Simulation summary

compound, symmetry, system, measured, method, result
CaY2Ge4O12, P4/nbm, -, -, HSE06 hybrid DFT, calculated direct band gap 5.32 eV; calculated band gap including spin-orbit coupling 5.29 eV; ρ 4.53 g/cm³; signed distance to the hull of all other phases (positive above) 26 meV atom⁻¹
La4O8Pt, "C2/m, No. 12", -, -, r2SCAN+U+rVV10, calculated direct band gap 2.59 eV
GdFeSi, P4/nmm, -, -, r2SCAN meta-GGA, bulk modulus B 84 GPa
HoRbTe2, "R-3m, No. 166", -, -, "the study of doping limits (r2SCAN+rVV10, against HSE06's band edges)", "n-type doping limit (E_CBM − EF) -0.86 eV; lowest Fermi level attainable by p-type doping, referenced to the VBM -0.63 eV; larger of the n-type and p-type doping limits -0.63 eV"
FeNiP, "P-62m, No. 189", -, -, r2SCAN meta-GGA, bulk modulus B 170 GPa
Cu2ZnSnTe2Se2, P1, (100) surface, -, r2SCAN meta-GGA, surface energy γ 0.40 J m⁻²
Ge3Hf5(10-10) surface, "P63/mcm, No. 193", -, -, DFT (PBEsol), vacuum work function 4.44 eV
O3SrZn2, "Immm, No. 71", -, -, r2SCAN meta-GGA, ρ 5.98 g/cm³; signed distance to the hull of all other phases (positive above) 32 meV atom⁻¹; atomisation energy per atom 4.25 eV per atom
mcbirneyite (copper(II) orthovanadate), -, -, "density 4.5 g/cm³ (mcbirneyite, calculated from X-ray cell)", r2SCAN+U, ρ 4.49 g/cm³; signed distance to the hull of all other phases (positive above) 7 meV atom⁻¹
CoMg2Sc2, "I4/mmm, No. 139", -, -, r2SCAN meta-GGA, atomic volume 20.2 Å³ per atom
zinc-blende CdSe, F-43m, interstitial Pd, -, "the study of a defect (r2SCAN, against HSE06's band edges)", "defect formation energy at mid-gap under the most favorable growth conditions 1.34 eV; formation energy of the interstitial with the Fermi level at midgap, referenced to the pure element 1.19 eV"
ordered Cd0.2Zn0.8Se, "I-4m2, No. 119", -, -, G0W0 from r2SCAN (with r2SCAN's spin-orbit coupling added), calculated lowest direct G₀W₀ quasiparticle gap including SOC 2.31 eV; calculated G0W0+SOC direct–fundamental gap difference 0.00 eV
AlC4Hf2In2, "P63/mmc, No. 194", -, -, r2SCAN meta-GGA, net spin moment 0.00 Bohr magnetons per atom
FeSi2Ta, "Immm, No. 71", N in an interstitial position, -, r2SCAN meta-GGA, Eb of one added N atom 0.43 eV; relaxation volume Ω_rel of an interstitial nitrogen atom 4.0 Å³; change in the cell's net magnetic moment due to a single nitrogen interstitial 0.10 μB
hexagonal AsRuZr, -, -, -, r2SCAN+rVV10, bulk modulus B 206 GPa
Mn3O6W(10-10) surface, "R-3, No. 148", -, -, r2SCAN meta-GGA, surface energy γ 1.07 J m⁻²